monoclinic NbO₂ (niobium(IV) oxide) (space group C2/m, No. 12), (100) surface, 12.4 Å film; PBE; surface energy σ: 1.20 J m-2